Formula	Theory	net change in energy since the start [eV]
Si: silicon with 3 B and 1 Ga added, and 3 Si removed, in charge state −1, structure b163b7	r²SCAN	-1.02
HfO2: the (−111) surface of monoclinic HfO2 with 3 O and 2 H added, structure 25f415	PBEsol	-0.54